Simulation summary

amorphous InGaZnO4, Zn atom (bonded to 5 O; 3.07 Å from the defect) at interstitial H (charge +1; as a hydroxyl; nearest metals Zn at 2.3 Å, In at 2.5 Å, Zn at 2.6 Å, Ga at 2.6 Å and Zn at 2.8 Å) by HSE06 on r2SCAN geometries (remark: such values missed their lab check; a learned potential made the glass; the sign means little, as η is near 1) => quadrupole coupling C_Q of ⁶⁷Zn -17.5 MHz
pristine Cu(111), reaction [C4H9O3P]H* + HfCp(NMe2)3 → [C4H9O3P]Hf(C5H5)(NMe2)2* + HNMe2 (HfCp(NMe2)3 = (cyclopentadienyl)tris(dimethylamido)hafnium) at a full inhibitor layer of butylphosphonic acid (bound by BuPO3H2 → PC4H10O3* + ½ H2; 5.4 per nm²), less one molecule per cell,, 1.48 nm² supercell by r2SCAN+rVV10 (remark: not checked against measurements; the reference layer relaxed to a lower form; the separated products may be too high) => reaction energy (from the separated reactants to the separated products) 0.92 eV
ligand-exchange pathway from AlF3 + SiH2I2 to AlF2I + SiH2FI in the gas phase by transition-state theory with Eckart tunneling on ωB97M-V//ωB97X-D3(BJ) (remark: not checked against measurements; overstated, as the saddle lies below the reactants) => log10 of the rate constant in cm³ molecule⁻¹ s⁻¹ (100 °C, high-pressure limit) -13.8, log10 of the rate constant in cm³ molecule⁻¹ s⁻¹ (200 °C, high-pressure limit) -13.9, log10 of the rate constant in cm³ molecule⁻¹ s⁻¹ (300 °C, high-pressure limit) -14.0, log10 of the rate constant in cm³ molecule⁻¹ s⁻¹ (400 °C, high-pressure limit) -14.0
α-Al2O3 in R-3c, vacancy of Al, charge -2, spin 1/2, about C1 symmetry, nucleus: Al with 6 O at 1.91 to 1.93 Å, part of the defect, 3.76 Å from the atom with the most spin by DD-PBE0 on HSE06 geometries (remark: the isotropic part lacks core polarization) => isotropic ²⁷Al hyperfine coupling a -0.31 MHz, axial ²⁷Al hyperfine coupling b (A∥ = a + 2b) 0.36 MHz